First-principles data

| Compound | Space group | System | Method | Remark | Result |
|---|---|---|---|---|---|
| Ag₂EuKAs₂ | P3̄m1 | - | PBEsol | - | magnetic moment 1.05 μ_B/atom |
| CrAuS₂ | R3̄m | - | PBEsol | not the ground state | maximum atom-resolved spin moment 2.644 μB |
| In2AlN3 | Immm | on the lattice of Sc2AlN3 | PBEsol | - | GH 157.1 GPa; VRH-averaged elastic modulus E 398.7 GPa |
| AlRhCo | Pmmm | - | WC | - | magnetic moment 0.68 μ_B/atom |